Simulation summary

Crystal	System	Functional	Mixing energy relative to isostructural Sb₂Se₃ and Sb₂S₃ sheets [meV per atom]
ordered Sb₂Se₀.₅S₂.₅	ultrathin sheet	MACE-MPA-0 (machine-learned potential)	13.23